Calculated properties

DFT-PBEsol predicts that polar orthorhombic (Pca21) ZrO2 with Y on 12.5% of the cation sites and compensating vacancies on 3.12% of the O sites, with the dopants filling adjacent cation planes in turn, normal to the polar phase's b axis (stress-free, Zr28Y4O62 cell, single domain, axis 1 the long one and 3 along the polarization as counted from fluorite) (remark: not checked against measurements; the polar phase is strongly distorted) has a stiffness coefficient C44 of 64 GPa, a stiffness coefficient C55 of 56 GPa and a stiffness coefficient C66 of 83 GPa.
r2SCAN+rVV10 predicts that the etch step (*O)SiF3 + CH2F2(g) → *OCH2F + SiF4(g) (CH2F2 breaking the last Si-O back bond; once the site has reacted with 2 HF) on a-SiO$_{2}$ surface with OH coverage of 4.1 nm⁻² (at the Si that starts bonded to F at 1.56, F at 1.57, F at 1.57 and O at 1.60 Å, whose 1.60 Å bond breaks, 1.45 nm² cell) (remark: one patch of a glass that a learned potential made; one site of one small amorphous model; the surface is metastable, as it has a lower form) has a zero-point energy term ΔZPE in the reaction barrier from the adsorbed state of -0.06 eV, a transition-state ZPVE relative to that of the separated reactants of -0.03 eV, a zero-point contribution to the adsorption energy of the reactant of 0.03 eV and a change in zero-point energy from isolated reactants to isolated products of 0.01 eV.